[r2SCAN on r2SCAN+rVV10 geometries] isolated slab with 6 metal-atom layers built from bulk P42/nmc HfO2 in the (001) orientation, hkl in the 3.6 × 3.6 × 5.2 Å cell setting, 2 H2O/25 Å² adsorbed on each face (remark: not checked against measurements; the film left that phase as it relaxed, and what it became depends on the search): slab energy in excess of the bulk crystal and free H2O at 0 K, divided by the total area of both surfaces = -0.529 J/m^2, relative energy ΔE taking the bulk m-phase (P21/c) and isolated H2O at 0 K as zero = 7.5 meV per cation
[one-shot HSE06 on r2SCAN+rVV10 orbitals and geometries] freestanding ZrO2 membrane with (101) faces and 5 cation layers, derived from the polar oIII polymorph (Pca2_1), polar axis: c, adsorbates: none (remark: not checked against measurements; includes the effect of the field from its faces' net charge; it may have no barrier to the lower form; only metastable): surface excess energy per unit area relative to the parent crystal, averaged over both sides = 1.680 J/m^2, total energy relative to the bulk m-phase (P21/c) = 840.1 meV per cation
[LDA on r2SCAN+rVV10 geometries] free-standing 4-cation-layer film of hexagonal P-3m1 La2O3 with (0001) faces, Miller indices referred to a 3.9 × 3.9 × 6.1 Å cell, 2×2 surface cell, 3 HF adsorbed per 53 Å² cell on each surface (remark: not checked against measurements; the film left that phase as it relaxed, and what it became depends on the search; the phase may yet survive in DFT): slab energy in excess of the bulk crystal and free HF at 0 K, divided by the total area of both surfaces = -1.170 J/m^2, relative energy vs. bulk hexagonal P-3m1 phase and free HF at 0 K = -487.6 meV per cation, E_ads per HF on the clean slab (negative if exothermic) = -2.375 eV
[r2SCAN on r2SCAN+rVV10 geometries] freestanding Hf0.5Zr0.5O2 membrane with (001) faces and 6 cation layers, derived from the polar oIII polymorph (Pca2_1), after uptake of 2 NH3 on each of the two surfaces of a 26 Å² cell, polar axis [001], Hf and Zr occupying alternate planes, face polarity assigned from the original cut (remark: not checked against measurements; the film left that phase as it relaxed, and what it became depends on the search): slab energy in excess of the bulk crystal and free NH3 at 0 K, divided by the total area of both surfaces = 0.506 J/m^2, relative energy ΔE taking the bulk m-phase (P21/c) and isolated NH3 at 0 K as zero = 194.5 meV per cation